Calculated properties

We ran r2SCAN on Pd4SnTe (Cmcm, no. 63) and found that its C_abs/V of a small sphere in water (400–700 nm) is 20 μm²/μm³ and its C_abs/V of a small sphere in water (700–1350 nm) is 4.5 μm²/μm³.

When Ca2SnBi6 (C2/m) is calculated with r2SCAN+rVV10, the C_abs/V of a small sphere in water (400–700 nm) is 13 μm²/μm³ and the C_abs/V of a small sphere in water (700–1350 nm) is 3.7 μm²/μm³.